{"compound": "SrMgGe", "space_group": "Pnma", "system": "positive charge carriers (holes)", "method": "r²SCAN with spin–orbit coupling", "remark": "The undoped crystal's own electrons and holes change the coefficient by 10 μV/K or more up to 10¹⁹ per cm³ at 600 K and up to 10²⁰ at 900 K, and the second set's often at heavier doping and lower temperature too. Those values, of which some even have their sign reversed, hang on the gap, and on giving electrons and holes the same relaxation time. r2SCAN usually makes a gap too narrow. HSE06 gives these bands a gap of 0.35 eV", "Seebeck coefficient at 900 K (doping 1e+18 per cm³) [μV/K]": -48, "Seebeck coefficient at 900 K (doping 1e+19 per cm³) [μV/K]": 26, "Seebeck coefficient at 900 K (doping 1e+20 per cm³) [μV/K]": 211, "Seebeck coefficient at 900 K (doping 1e+21 per cm³) [μV/K]": 96}
{"compound": "TaAs₂", "space_group": "C2/m", "system": "positive charge carriers (holes)", "method": "HSE06 with spin–orbit coupling", "Seebeck coefficient at 900 K (doping 1e+18 per cm³) [μV/K]": -34, "Seebeck coefficient at 900 K (doping 1e+19 per cm³) [μV/K]": -30, "Seebeck coefficient at 900 K (doping 1e+20 per cm³) [μV/K]": 12, "Seebeck coefficient at 900 K (doping 1e+21 per cm³) [μV/K]": 81}
{"compound": "β-GeS₂", "space_group": "P2₁/c", "system": "CB electrons", "method": "hybrid DFT (HSE06)", "Seebeck coefficient at 900 K (doping 1e+18 per cm³) [μV/K]": -645, "Seebeck coefficient at 900 K (doping 1e+19 per cm³) [μV/K]": -446, "Seebeck coefficient at 900 K (doping 1e+20 per cm³) [μV/K]": -249, "Seebeck coefficient at 900 K (doping 1e+21 per cm³) [μV/K]": -77}
{"compound": "luzonite-type In₀.₂₅Ga₀.₇₅P", "system": "CB electrons", "method": "HSE06 with spin–orbit coupling", "Seebeck coefficient at 900 K (doping 1e+18 per cm³) [μV/K]": -609, "Seebeck coefficient at 900 K (doping 1e+19 per cm³) [μV/K]": -420, "Seebeck coefficient at 900 K (doping 1e+20 per cm³) [μV/K]": -270, "Seebeck coefficient at 900 K (doping 1e+21 per cm³) [μV/K]": -138}
{"compound": "ThTa₂O₇", "space_group": "C2/m", "system": "CB electrons", "method": "r²SCAN with spin–orbit coupling", "Seebeck coefficient at 900 K (doping 1e+18 per cm³) [μV/K]": -670, "Seebeck coefficient at 900 K (doping 1e+19 per cm³) [μV/K]": -472, "Seebeck coefficient at 900 K (doping 1e+20 per cm³) [μV/K]": -274, "Seebeck coefficient at 900 K (doping 1e+21 per cm³) [μV/K]": -91}
{"compound": "Na3MoO3F3", "space_group": "R3", "system": "holes", "method": "r²SCAN with spin–orbit coupling", "remark": "The holes are so heavy that they may hop rather than move in bands, which the calculation assumes", "Seebeck coefficient at 900 K (doping 1e+18 per cm³) [μV/K]": 868, "Seebeck coefficient at 900 K (doping 1e+19 per cm³) [μV/K]": 669, "Seebeck coefficient at 900 K (doping 1e+20 per cm³) [μV/K]": 471, "Seebeck coefficient at 900 K (doping 1e+21 per cm³) [μV/K]": 270}
{"compound": "6H hexagonal perovskite Ba₃SrTa₂O₉", "system": "positive charge carriers (holes)", "method": "r²SCAN with spin–orbit coupling", "remark": "The holes are so heavy that they may hop rather than move in bands, which the calculation assumes", "Seebeck coefficient at 900 K (doping 1e+18 per cm³) [μV/K]": 858, "Seebeck coefficient at 900 K (doping 1e+19 per cm³) [μV/K]": 660, "Seebeck coefficient at 900 K (doping 1e+20 per cm³) [μV/K]": 461, "Seebeck coefficient at 900 K (doping 1e+21 per cm³) [μV/K]": 261}
{"compound": "Li₄P₄O₈N₄H₄·4H₂O", "space_group": "P-1", "system": "positive charge carriers (holes)", "method": "HSE06 with spin–orbit coupling", "remark": "The holes are so heavy that they may hop rather than move in bands, which the calculation assumes", "Seebeck coefficient at 900 K (doping 1e+18 per cm³) [μV/K]": 749, "Seebeck coefficient at 900 K (doping 1e+19 per cm³) [μV/K]": 551, "Seebeck coefficient at 900 K (doping 1e+20 per cm³) [μV/K]": 351, "Seebeck coefficient at 900 K (doping 1e+21 per cm³) [μV/K]": 138}
{"compound": "KBe₂(BO₃)F₂", "space_group": "R-3c", "system": "positive charge carriers (holes)", "method": "HSE06 with spin–orbit coupling", "Seebeck coefficient at 900 K (doping 1e+18 per cm³) [μV/K]": 822, "Seebeck coefficient at 900 K (doping 1e+19 per cm³) [μV/K]": 623, "Seebeck coefficient at 900 K (doping 1e+20 per cm³) [μV/K]": 425, "Seebeck coefficient at 900 K (doping 1e+21 per cm³) [μV/K]": 228}
{"compound": "LaWN3", "space_group": "R3c", "system": "holes", "method": "r²SCAN with spin–orbit coupling", "remark": "The undoped crystal's own electrons and holes change the coefficient by 10 μV/K or more up to 10¹⁸ per cm³ at 900 K, and the second set's often at heavier doping and lower temperature too. Those values hang on the gap, and on giving electrons and holes the same relaxation time. r2SCAN usually makes a gap too narrow. HSE06 gives these bands a gap of 1.91 eV", "Seebeck coefficient at 900 K (doping 1e+18 per cm³) [μV/K]": 752, "Seebeck coefficient at 900 K (doping 1e+19 per cm³) [μV/K]": 589, "Seebeck coefficient at 900 K (doping 1e+20 per cm³) [μV/K]": 392, "Seebeck coefficient at 900 K (doping 1e+21 per cm³) [μV/K]": 202}
{"compound": "BaTiSi₃O₉", "space_group": "P-6c2", "system": "CB electrons", "method": "HSE06 with spin–orbit coupling", "remark": "The electrons are so heavy that they may hop rather than move in bands, which the calculation assumes", "Seebeck coefficient at 900 K (doping 1e+18 per cm³) [μV/K]": -871, "Seebeck coefficient at 900 K (doping 1e+19 per cm³) [μV/K]": -672, "Seebeck coefficient at 900 K (doping 1e+20 per cm³) [μV/K]": -474, "Seebeck coefficient at 900 K (doping 1e+21 per cm³) [μV/K]": -273}
{"compound": "HfZr2Se6", "space_group": "P-3m1", "system": "electrons", "method": "r²SCAN with spin–orbit coupling", "remark": "The undoped crystal's own electrons and holes change the coefficient by 10 μV/K or more up to 10¹⁹ per cm³ at 600 K and up to 10¹⁹ at 900 K, and the second set's often at heavier doping and lower temperature too. Those values hang on the gap, and on giving electrons and holes the same relaxation time. r2SCAN usually makes a gap too narrow. HSE06 gives these bands a gap of 0.82 eV", "Seebeck coefficient at 900 K (doping 1e+18 per cm³) [μV/K]": -21, "Seebeck coefficient at 900 K (doping 1e+19 per cm³) [μV/K]": -211, "Seebeck coefficient at 900 K (doping 1e+20 per cm³) [μV/K]": -319, "Seebeck coefficient at 900 K (doping 1e+21 per cm³) [μV/K]": -150}